Computed values

Compound, Space group, Case, Functional, Remark, Result, expt.
Bi2O2Se(100) surface, I4/mmm, t_film = 7.7 Å, PBE0, -, calculated direct band gap 2.967 eV, -
MoTe2, -, "Sb substituting for Te in a sheet, 12.5% Sb", HSE06, -, calculated E_gap (HOMO-LUMO) 0.000 eV, -
BiSbTe3, R3m, -, PET-MAD-S 1.6+D3(BJ) (machine-learned potential), -, mean atomic volume 33.9 Å³ per atom, -
Sr2Cu6P5(101) surface, I4/mmm, t_film = 12.2 Å, PBE, -, work function Φ 3.97 eV, -
GaAl6, C2/m, "neutral Ga-on-Al antisite (next to 10 Al and 2 Ga), 35-atom cell", PBEsol, -, N(E) within ~0.4 eV of EF 0.391 states/eV per atom, -
Li2HfVO4, P4/mmm, "substitutional Ag on the Li site (Ag_Li), Ag doping level: 25%", PBE+U, -, N(E) within ~0.4 eV of EF 0.110 states/eV per atom; spin polarization around the Fermi energy 49.96 %; total spin magnetic moment of the cell 5.458 Bohr magnetons; maximum atom-resolved spin moment 2.399 Bohr magnetons, -
CoMnCTe, Pmn21, -, SevenNet-l3i5 (machine-learned potential), -, compression modulus 106 GPa, -
bcc Nb(311) surface, -, t_film = 4.0 Å, PW91, doubtful: it includes the strain energy of another functional's geometry, surface formation energy 2.30 J m⁻², "Nb (Im-3m): mean surface energy 2.1 J/m² (high temperature, printed temperature unit doubtful)"